Calculated properties

Within r²SCAN+rVV10, the reaction Si-N + HF → Si-F + H-N of one molecule with one Si-N bond in hydrogenated a-SiCN containing 21 atom % H (Si46N32C26H28 supercell) (at one 1.79 Å bond picked as typical, with the attacked Si bonded to 3 N and 1 C, and the leaving N to 3 Si at angles of 116° and 120° to the bond, at the transition state) (remark: the glass is a bond-switching model; the attacked bond doesn't fully break; a higher saddle may lie on the way) is found to have an imaginary wavenumber with the rest of the glass held still of 114 cm-1, a distance from the attacked Si to the leaving N of 1.96 Å, a distance from the attacked Si to the molecule's F of 2.17 Å, a distance from the molecule's F to the transferred H of 1.36 Å and a distance from the leaving N to the transferred H of 1.10 Å.
Within r²SCAN+rVV10, the reaction Si-O + HF → Si-F + H-O of one molecule with one Si-O bond in Si32P4O74 supercell representing PSG with Si/P = 8 (at one typical 1.62 Å bond of the attacked SiO4 unit, leaving O shared by 2 Si with a bond angle of 148°, transition-state values) (remark: the glass is a bond-switching model) is found to have an imaginary wavenumber with the rest of the glass held still of 259 cm-1, a distance from the attacked Si to the leaving O of 1.82 Å, a distance from the attacked Si to the molecule's F of 1.91 Å, a distance from the molecule's F to the transferred H of 1.30 Å and a distance from the leaving O to the transferred H of 1.09 Å.
The reaction Si-N + NH3 → Si-NH2 + H-N of one molecule with one Si-N bond in a-SiOCN containing 11 at.% H (Si40O40N18C10H14 cell) (at one 1.75 Å bond picked for a low transition state and for a low product, with the attacked Si bonded to 2 O and 2 N, and the leaving N to 3 Si at angles of 125° and 126° to the bond, at the transition state) was studied in r²SCAN+rVV10 (remark: the glass is a bond-switching model), where its imaginary wavenumber with the rest of the glass held still equals 796 cm-1, its distance from the attacked Si to the leaving N equals 2.62 Å, its distance from the attacked Si to the molecule's N equals 1.81 Å, its distance from the molecule's N to the transferred H equals 1.20 Å and its distance from the leaving N to the transferred H equals 1.52 Å.
Within r²SCAN+rVV10, the reaction Si-O + NH3 → Si-NH2 + H-O of one molecule with one Si-O bond in Si4O5N2 glass (at one 1.67 Å bond picked for a low transition state and for a low product, with the attacked Si bonded to 3 O and 1 N, and the leaving O to 2 Si at an angle of 91° to the bond, at the transition state) (remark: a learned potential made the glass; the highest of 2 saddles) is found to have an imaginary wavenumber with the rest of the glass held still of 777 cm-1, a distance from the attacked Si to the leaving O of 2.93 Å, a distance from the attacked Si to the molecule's N of 1.79 Å, a distance from the molecule's N to the transferred H of 1.25 Å and a distance from the leaving O to the transferred H of 1.29 Å.
The reaction In-O + H2O → In-OH + H-O of one molecule with one In-O bond in amorphous InGaZnO4 (at one 2.12 Å bond picked for a low transition state, with the attacked In bonded to 6 O, and the leaving O to 1 Zn and 2 In at angles of 116° and 138° to the bond, at the transition state) was studied in r²SCAN+rVV10 (remark: a learned potential made the glass; other bonds change too; the attacked bond doesn't fully break), where its imaginary wavenumber with the rest of the glass held still equals 295 cm-1, its distance from the attacked In to the leaving O equals 2.27 Å, its distance from the attacked In to the molecule's O equals 2.75 Å, its distance from the molecule's O to the transferred H equals 1.16 Å and its distance from the leaving O to the transferred H equals 1.28 Å.
Within r²SCAN+rVV10, the reaction Si-CH3 + H2O → Si-OH + CH4 of one molecule with one Si-CH3 bond in methylated silica glass (SiCOH) with three Si atoms per methyl group (simulation cell Si30C10O55H30) (at one 1.83 Å bond picked as typical, with the attacked Si bonded to O at 1.61, O at 1.62, O at 1.64 and C at 1.83 Å, and the leaving C to 3 H and 1 Si at angles of 110°, 111° and 112° to the bond, at the transition state) (remark: the glass is a bond-switching model) is found to have an imaginary wavenumber with the rest of the glass held still of 1181 cm-1, a distance from the attacked Si to the leaving C of 2.18 Å, a distance from the attacked Si to the molecule's O of 1.83 Å, a distance from the molecule's O to the transferred H of 1.22 Å and a distance from the leaving C to the transferred H of 1.37 Å.
The reaction Si-OH + HCl → Si-Cl + H2O of one molecule with one Si-OH bond in a-SiO2 with OH:Si = 1:6 (Si36O75H6 cell) (at one 1.61 Å bond picked for a low transition state, with the attacked Si bonded to 4 O, and the leaving O to 1 H and 1 Si at an angle of 125° to the bond, at the transition state) was studied in r²SCAN+rVV10 (remark: the glass is a bond-switching model; the highest of 2 saddles), where its imaginary wavenumber with the rest of the glass held still equals 133 cm-1, its distance from the attacked Si to the leaving O equals 1.73 Å, its distance from the attacked Si to the molecule's Cl equals 2.68 Å, its distance from the molecule's Cl to the transferred H equals 1.93 Å and its distance from the leaving O to the transferred H equals 1.02 Å.
Within r²SCAN+rVV10, the reaction Si-O + H2 → Si-H + H-O of one molecule with one Si-O bond in Si2N2O glass (at the TS geometry for scission of a representative 1.6 Å bond in a 145° Si–O–Si linkage, attacked Si attached to 3 O and 1 N, leaving-group O to 2 Si) (remark: a learned potential made the glass; other bonds change too; the attacked bond doesn't fully break) is found to have an imaginary wavenumber with the rest of the glass held still of 1113 cm-1, a distance from the attacked Si to the leaving O of 1.81 Å, a distance from the attacked Si to the molecule's attacking H of 1.56 Å, a distance from the molecule's attacking H to the transferred H of 1.15 Å and a distance from the leaving O to the transferred H of 1.15 Å.